Simulation summary

B3LYP-D4/C-PCM with no outer waters gives [FeBr2(H2O)4]⁺ in aqueous solution (octahedral, S = 5/2) a d(Fe–Br) of 2.421 Å, a shortest Fe–OH2 bond length of 2.111 Å and a longest Fe–O(aqua) distance of 2.178 Å.